Computed values

Task: estimate the BLYP result for tetragonal NiLaBN [P4/nmm].
Answer: computed E_gap 0.00 eV
Measurements on it find a band gap of 0 eV (a metal, no gap).

Q: What does DFT (r2SCAN) give for hexagonal IrKO2 [P63/mmc] (remark: doubtful: two programs disagree under PBEsol)?
A: The average electron effective mass is 1.30 m₀.

Task: estimate the hybrid DFT (HSE06) result for tetragonal Ru6TiTa [P4/mmm].
Answer: E_form -0.24 eV atom⁻¹

Task: estimate the hybrid DFT (HSE06) result for rhombohedral GePb8C [R3m].
Answer: E_form 0.67 eV atom⁻¹

Q: What does PET-OMAD-S (machine-learned potential) give for orthorhombic AlGa3Sb4 [Amm2] (under uniaxial strain of -1.2% in the [001] direction)?
A: The wavenumber of the lowest-lying optical phonon at the Brillouin zone centre (negative if imaginary) is 41.32 cm-1.

Task: estimate the DFT (PBEsol) result for monoclinic AlSc3N4 [C2/m] (+0.75% isotropic strain within the (001) plane).
Answer: atomic volume 10.6 A^3/atom

Q: What does DFT (r2SCAN) give for MgZnIn4O8 [F-43m] (-2.25% uniaxial strain along [111], other dimensions held)?
A: The energy relative to the unstrained structure is 5.223 meV per atom and the applied uniaxial stress (σ > 0 for tension) is -5.895 GPa.

Task: estimate the DFT (PBEsol) result for trigonal RhNaS2 [P-3m1].
Answer: elastic stiffness constant C13 41.78 GPa, elastic stiffness constant C33 96.79 GPa, elastic stiffness constant C44 28.61 GPa, Hill-averaged Poisson ratio 0.283, polycrystalline longitudinal elastic wave velocity v_l 5.244 km/s and speed of sound (shear waves, polycrystal) 2.883 km/s